Calculated properties

Formula; Space group; System; Functional; Remark; Result
La2NP; R-3m; -3% biaxial strain in the (0001) plane; PET-MAD-S 1.6 (machine-learned potential); -; "energy difference ΔE with respect to the unstrained lattice 19.79 meV/atom; half-trace of the in-plane stress tensor (compression negative) -5.071 GPa"
TaMoN2 (tantalum molybdenum nitride); C2/m; -2.4% uniaxial strain along [010], other dimensions held; PET-MAD-S 1.6 (machine-learned potential); -; "energy difference ΔE with respect to the unstrained lattice 8.991 meV/atom; axial stress under uniaxial loading (tensile positive) -11.76 GPa"
AlGa2PAs2; Pm; -2% biaxial strain in the (001) plane; SevenNet-0 (machine-learned potential); -; "energy difference ΔE with respect to the unstrained lattice 7.181 meV/atom; half-trace of the in-plane stress tensor (compression negative) -2.582 GPa"
LaBiAl2O6 (lanthanum bismuth aluminum oxide); I-42m; +1.2% biaxial strain in the (001) plane; DFT-PBE; -; "energy difference ΔE with respect to the unstrained lattice 2.698 meV/atom; half-trace of the in-plane stress tensor (compression negative) 3.358 GPa"
wurtzite CdSe; P63mc; -1% uniaxial strain along [0001]; bond-order (force field); -; "energy difference ΔE with respect to the unstrained lattice 0.487 meV/atom; axial stress under uniaxial loading (tensile positive) -0.593 GPa"
WMo2ReS8; Pmm2; +1.5% uniaxial strain along [001], other dimensions held; PBE+D3(BJ); -; "energy difference ΔE with respect to the unstrained lattice 2.236 meV/atom; axial stress under uniaxial loading (tensile positive) 2.806 GPa"
orthorhombic Cu3AsS4; -; +1.5% biaxial strain in the (001) plane; DFT-PBE; -; "energy difference ΔE with respect to the unstrained lattice 3.066 meV/atom; half-trace of the in-plane stress tensor (compression negative) 2.045 GPa"
HfPtSe4; P2/m; +0.8% biaxial strain in the (100) plane; PBE+D3(BJ); -; "energy difference ΔE with respect to the unstrained lattice 0.926 meV/atom; half-trace of the in-plane stress tensor (compression negative) 0.914 GPa"
In2MnFeO6 (indium manganese iron oxide); P-6m2; +1.12% shear strain between [0001] and [1-100]; CHGNet 0.3.0 (machine-learned potential); -; "energy difference ΔE with respect to the unstrained lattice 0.278 meV/atom; shearing stress 0.652 GPa"
M-type TaLuO4; -; -1.5% biaxial strain in the (010) plane; DFT-PBE; doubtful; energy difference ΔE with respect to the unstrained lattice 6.824 meV/atom
Co-Pt-Ni compound Co2PtNi2; R-3m; +1.6% biaxial strain in the (0001) plane, other dimensions held; DFT-PBEsol; doubtful; energy difference ΔE with respect to the unstrained lattice 10.36 meV/atom
Mg2CdZnO4 (magnesium cadmium zinc oxide); P3m1; +2% biaxial strain in the (11-20) plane, other dimensions held; PET-OMat-S (machine-learned potential); -; "energy difference ΔE with respect to the unstrained lattice 8.042 meV/atom; half-trace of the in-plane stress tensor (compression negative) 4.615 GPa"